First-principles data

Task: estimate the PBEsol on rescaled r²SCAN geometries result for a freestanding 0.68 nm thick membrane with (112) surface orientation, made of tetragonal NbAs (niobium arsenide) (I4$_1$md) (6 atomic layers, unlike faces with the top one Nb-terminated, with 3.2 O atoms/nm² adsorbed in an ordered layer on the top face) (remark: not checked against measurements).
Answer: adsorption energy per O atom relative to ½ O$_2$ (negative = bound, no ZPE) -4.41 eV